Computed values

formula	space group	theory	remark	mean distance d_avg of the 2 nearest atoms from the Re site [Å]
RbReO3Cl	P21/m, No. 11	DFT (r2SCAN)	doubtful	1.718